A surface Cl atom (bonded to Ta of the adsorbate; 2.2 Å above the adsorbate-free surface's top heavy atom) beside reacted TaF5 (turned into ClF5Ta (with Cl from the slab, on Si)) on Cl/Si(100)-(2×1) (1 ML, one Cl per dimer atom) (adsorbate coverage of 0.85 per nm²) was studied in HSE06 ΔSCF on r2SCAN+rVV10 geometries (remark: its lab check passed, but had no case like this; other products may be lower), where its Cl 2p3/2 binding energy (referenced to the vacuum level of the adsorbate-free surface, calibrated to one measured line) equals 204.56 eV.
A complex of an Al dopant on a Hf site and an Al dopant on a Hf site in monoclinic hafnium oxide (space group P21/c, no. 14) (net spin moment: 2 μB for charge +2, 1 μB for charge +1) was studied in HISS (remark: the same atoms are lower as another defect), where its offset ΔQ of the potential energy curve minima for charge states +2 and +1 equals 3.64 amu^½ Å and its maximum displacement of any atom between the q = +2 and q = +1 geometries equals 0.36 Å.
Within rev-vdW-DF2//r2SCAN+rVV10, the reaction Hf(Me2amd)3* + F* → HfF(Me2amd)3(g) (Me2amd = N,N'-dimethylacetamidinate) at the added Hf atom (originally bonded to 6 F) on HfF4(100) slab with one more HfF4 unit (surface unit cell of 1.52 nm²) (remark: not checked against measurements; a state may be metastable) is found to have an energy to desorb the etch product of 2.87 eV.
polar orthorhombic (Pca21) ZrO2 with La on 9.38% of the cation sites and V on 9.38% of the cation sites (zero stress, one Zr26La3V3O64 special quasirandom structure (SQS)) was studied in r2SCAN+rVV10 (remark: not checked against measurements; the polar phase is strongly distorted), where its cell parameter a equals 5.383 Å, its unit-cell dimension along the b axis equals 5.085 Å and its c-axis length equals 5.134 Å.
Within PBE0-D3(BJ)/SMD//B3LYP-D4, H2O2-mediated oxidation of the Si-Si bond of SiF3-SiF3 (cluster model for Si) in water (stepwise oxidative pathway, 1 M etchant, 3 added explicit waters) (remark: this method missed its lab check) is found to have a Gibbs energy of activation at 25 °C taken as the largest increase from the reactants or any preceding minimum of 27.3 kJ mol⁻¹ and a log₁₀(k_TST/s⁻¹) per bond (25 °C, [etchant] = 1 M) of 8.0.
Within PBEsol on HSE06 geometries, a complex of a Ga dopant on a Si site and a Cu interstitial defect in α-quartz silica (space group P3221, no. 154) (charge -1, spin 1/2, about C1 symmetry, nucleus: Si with 4 O at 1.64 to 1.72 Å and 1 Cu at 2.34 Å, 2.34 Å from the atom with the most spin) (remark: this charge is never the stable one; the isotropic part lacks core polarization) is found to have a ²⁹Si isotropic hyperfine coupling constant of -231 MHz and a b(²⁹Si) (A∥ = a + 2b) of -15.4 MHz.
The etch step *NH + HF(g) → F (on 1 Ga) + *NH-H (HF splitting its H-F bond) on GaN(10-10) passivated with a single OH on every outermost Ga and a single H on every outermost N (0.99 nm² supercell) was studied in r2SCAN+rVV10 (remark: charges from the smooth valence density), where its summed Bader partial charge of the atoms supplied by the gas (transition state) equals -0.18 e and its Bader charge summed over all atoms from the incoming gas in the adsorbed-product configuration equals -0.27 e.
Within r2SCAN-D4//ωB97X-D3(BJ), the precursor complex in the gas-phase ligand metathesis of HfI4 with Ga(CH3)3 giving Hf(CH3)I3 and Ga(CH3)2I (spin singlet) (remark: not checked against measurements) is found to have an enthalpy minus the summed enthalpies of the isolated reactants, all at 298 K of -30.5 kJ mol⁻¹.
Within LAK on r2SCAN geometries, an O atom (bonded to 2 In and 2 Ga; 3.26 Å from the defect) at an O vacancy (charge +2; the missing O was bonded to 1 In and 3 Ga; nearest metals Ga at 2.2 Å, Ga at 2.3 Å, Ga at 2.3 Å, In at 2.7 Å and Ga at 3.0 Å) in amorphous oxide of In and Ga in the atomic ratio 1:1 (remark: such values missed their lab check; a learned potential made the glass; the sign means little, as η is near 1) is found to have a ¹⁷O NMR quadrupolar coupling parameter C_Q of -1.69 MHz.
the reaction SiH* → H* + Si* on Ru(0001) precovered with 11.8 F per nm² (1.02 nm² cell) was studied in RPBE//rev-vdW-DF2 (remark: not checked against measurements; an adsorbed state may be short-lived), where its ΔE_rxn (species adsorbed separately) equals 0.05 eV.
Within r2SCAN, the recoil ejection of H from the surface of Si0.5Ge0.5(100)-(2×1), with one H on each dimer atom (kick along the outward normal to the H atom, which has 1 H-Si bond to the surface and lies 0.08 Å below the highest atom, 1.22 nm² cell at 0 K) (remark: Bader's method divides the host's own bonds unreliably) is found to have a pre-recoil average Bader net charge of the silicon atoms bonded to it of 0.91 e.
Within harmonic transition-state theory on optB88-vdW//rev-vdW-DF2, the CF2C(O)CC(CF3)O* → CF3C(O)CC(CF)O* + F* step on a θ-CuAl2(101) slab with mixed Al/Cu termination (remark: the same calculation in rev-vdW-DF2 missed its lab check on barriers; the surface itself rearranges) is found to have a log10 kf(200 °C) in s⁻¹ of 7.4, a log10 kf(300 °C) in s⁻¹ of 8.4, a log10 kf(400 °C) in s⁻¹ of 9.0 and a common logarithm of the rate constant of the back reaction in s⁻¹ per site, at 300 °C and unit coverages of -5.8.
Within harmonic transition-state theory on r2SCAN+rVV10//rev-vdW-DF2, the reaction Si3H8* → SiH3SiH2* + SiH3* on Si-terminated MnP-type RhSi(011) (axes b < a < c) precovered with 4.4 PF3 per nm² (1.58 nm² surface supercell) (remark: the same calculation in rev-vdW-DF2 missed its lab check on clean surfaces' barriers; only an estimate, as no saddle converged) is found to have a log10 of the reactive uptake coefficient at 300 °C, excluding site blocking by the layer of -7.7.
An O atom (bonded to 1 In and 2 Ga; 2.77 Å from the defect) at an O vacancy holding two H (charge 0; as two H on metals; the missing O was bonded to 2 Ga and 1 Zn; nearest metals Ga at 1.6 Å, Ga at 2.1 Å, Zn at 2.1 Å, Ga at 3.2 Å and In at 3.5 Å) in amorphous 10:1:1 indium-gallium-zinc oxide was studied in r2SCAN (remark: not checked against measurements; a learned potential made the glass; includes a lasting rearrangement of the glass; with the core hole its sign may differ), where its O 1s XPS binding energy shift (initial-state approximation) referenced to the mean of all O sites in the defect-free film equals -0.20 eV and its initial-state chemical shift of the O 1s XPS binding energy from the same atom's defect-free value equals -0.16 eV.
Within LAK on r2SCAN geometries, an O atom (bonded to 3 Ga; 2.23 Å from the defect) at an O vacancy (charge +2; the missing O was bonded to 3 Ga; nearest metals Ga at 2.2 Å, Ga at 2.5 Å, Ga at 2.5 Å, Ga at 3.0 Å and Ga at 3.6 Å) in amorphous Ga2O3 (remark: such values missed their lab check; a learned potential made the glass) is found to have a ¹⁷O NMR quadrupolar coupling parameter C_Q of 6.34 MHz.
Within r2SCAN, a vacant Si site near the boundary between Si3N4 and a Si(001) substrate (site with 4 bonded Si neighbours, 5.4 Å into Si from interface 1) (remark: one site in one model; one charge is only metastable; the same calculation in HSE06 missed its lab check) is found to have an ε(+2/+1) − E_VBM, Si of -0.30 eV, an ε(+1/0) − E_VBM, Si of -0.21 eV and an ε(-1/-2) − E_VBM, Si of 0.90 eV.